Simulation summary

SrLaCrRuO6 (P2) was studied in DFT-r2SCAN, where its spin polarisation of a current along its best direction equals 0.00 %, its largest altermagnetic splitting equals 0.00 eV, its mean altermagnetic splitting equals 0.000 eV and its lead of the best altermagnetic order over the best other equals -118.2 meV per magnetic atom.
K4AgCuSiF12 (Immm) was studied in r2SCAN+U+rVV10 (remark: not an altermagnet), where its spin polarisation of a current along its best direction equals 0.00 %, its largest altermagnetic splitting equals 0.00 eV and its mean altermagnetic splitting equals 0.000 eV.
Within r2SCAN+U, Mg11Ti4O16 (magnesium titanium oxide) (C2) (remark: not an altermagnet) is found to have a spin polarisation of a current along its best direction of 0.00 %, a largest altermagnetic splitting of 0.00 eV and a mean altermagnetic splitting of 0.000 eV.
Within r2SCAN+U, Mg3Ti4O8 (Immm) is found to have a spin polarisation of a current along its best direction of 0.00 %, a largest altermagnetic splitting of 0.05 eV, a mean altermagnetic splitting of 0.007 eV and a lead of the best altermagnetic order over the best other of 25.4 meV per magnetic atom.
ScIrO4 (scandium iridium oxide) (I4_1md) was studied in DFT-r2SCAN, where its spin polarisation of a current along its best direction equals 47 %, its largest altermagnetic splitting equals 0.47 eV, its mean altermagnetic splitting equals 0.136 eV and its lead of the best altermagnetic order over the best other equals 16.2 meV per magnetic atom.
Sc3Fe2RuGa9 intermetallic (P4/mmm) was studied in DFT-r2SCAN, where its spin polarisation of a current along its best direction equals 4 %, its largest altermagnetic splitting equals 0.57 eV, its mean altermagnetic splitting equals 0.102 eV and its lead of the best altermagnetic order over the best other equals -10.8 meV per magnetic atom.
Within r2SCAN+U, CuO (copper oxide) (R-3c) (remark: not an altermagnet) is found to have a spin polarisation of a current along its best direction of 0.00 %, a largest altermagnetic splitting of 0.00 eV and a mean altermagnetic splitting of 0.000 eV.
Within DFT-r2SCAN, MoFe2Ga4 intermetallic (I4/mmm) (remark: not an altermagnet) is found to have a spin polarisation of a current along its best direction of 0.00 %, a largest altermagnetic splitting of 0.00 eV and a mean altermagnetic splitting of 0.000 eV.
MnP-type FeAs was studied in DFT-r2SCAN (remark: not an altermagnet), where its spin polarisation of a current along its best direction equals 0.00 %, its largest altermagnetic splitting equals 0.00 eV and its mean altermagnetic splitting equals 0.000 eV.
FeVO(PO4) (C2/c) was studied in r2SCAN+U (remark: not an altermagnet), where its spin polarisation of a current along its best direction equals 0.00 %, its largest altermagnetic splitting equals 0.00 eV and its mean altermagnetic splitting equals 0.000 eV.
Within DFT-r2SCAN, Na3NiF6 (P21/c) is found to have a spin polarisation of a current along its best direction of 0.00 %, a largest altermagnetic splitting of 0.00 eV, a mean altermagnetic splitting of 0.000 eV and a lead of the best altermagnetic order over the best other of -0.1 meV per magnetic atom.
Within r2SCAN+U, La2Mo2O7 (lanthanum molybdenum oxide) (I4_1/a) (remark: not an altermagnet) is found to have a spin polarisation of a current along its best direction of 0.00 %, a largest altermagnetic splitting of 0.00 eV and a mean altermagnetic splitting of 0.000 eV.
Within DFT-r2SCAN, Fe4Al5 intermetallic (P4/m) (remark: not an altermagnet) is found to have a spin polarisation of a current along its best direction of 0.00 %, a largest altermagnetic splitting of 0.00 eV and a mean altermagnetic splitting of 0.000 eV.
CrVO4 (chromium vanadium oxide) (Pmn2_1) was studied in r2SCAN+U (remark: not an altermagnet), where its spin polarisation of a current along its best direction equals 0.00 %, its largest altermagnetic splitting equals 0.00 eV and its mean altermagnetic splitting equals 0.000 eV.
Within DFT-r2SCAN, Yb2MnFeO6 (ytterbium manganese iron oxide) (P2_1/c) (remark: not an altermagnet) is found to have a spin polarisation of a current along its best direction of 0.00 %, a largest altermagnetic splitting of 0.00 eV and a mean altermagnetic splitting of 0.000 eV.